Ti2P (P-62m), (11-20) surface, ending in 2 Ti over Ti and, on the other side, ending in Ti over 3 P by r²SCAN -> averaged surface energy E_surf 2.16 J/m², mean surface stress (f_xx + f_yy)/2 (tension positive) 1.9 N/m